Computed values

Calculations on MgCa2O3 [No. 71] with BLYP yield a ΘD (elastic) of 671.8 K.

Calculations on LaRuSi2 [Cmcm] with HSE12s yield a ΘD (elastic) of 439.1 K.